[PBE+SOC] Bi2 Ca5 In2 Sr3 [Fmm2, orthorhombic] (remark: doubtful: it includes the strain energy of another functional's geometry): energy of mixing from Ca4InBi and Sr4InBi in the P4mm structure = -18.98 meV/atom